Task: estimate the HSE06 ΔSCF on r²SCAN+rVV10 geometries result for a surface Hf atom (bonded to 6 O, and to O of the adsorbate; 1.4 Å below the adsorbate-free surface's top heavy atom; one of 2 alike) beside reacted acetic acid (split into C2H3O2 (on Hf) and H (on O)) on bare monoclinic-phase HfO2 (-111) substrate (θ = 0.76 nm⁻²) (remark: its lab check passed, but had no case like this; other products may be lower; less sure for a transition metal in a compound).
Answer: Hf 4f7/2 relative binding energy (substrate line set to zero) 0.01 eV

Q: What does ωB97X-D3(BJ) give for gaseous InCpMe⁻ (singlet, rearranged, anion of: (cyclopentadienyl)(methyl)indium)?
A: The minimum internuclear distance r_min(In–C) is 2.305 angstrom.

Q: What does r²SCAN+rVV10 give for atomic Br adsorbed on bare cubic TaN(100), distorted (θ = 0.65 nm⁻²) (remark: this method missed its lab check; the thin slab distorts; the surface is metastable, as it has a lower form)?
A: The electronic adsorption energy ΔE_ads, exothermic negative is -4.09 eV and the energy of adsorption from half an isolated Br2 molecule is -2.92 eV.

Q: What does r2SCAN meta-GGA give for an O atom (bonded to 3 In and 1 Zn; 2.73 Å from the defect) at interstitial H (charge +1; as a hydroxyl; nearest metals Ga at 2.4 Å, Ga at 2.5 Å, In at 2.5 Å, In at 2.6 Å and Zn at 3.3 Å) in InGaZnO4 in the amorphous phase (remark: not checked against measurements; a learned potential made the glass; without the cell's charged background, about 0.2 eV higher per unit of positive charge; with the core hole its sign may differ)?
A: The initial-state oxygen 1s core-electron binding energy minus its mean value in the film without defects is 0.33 eV and the O 1s binding energy shift without final-state effects, relative to the same atom in the absence of the defect is 0.24 eV.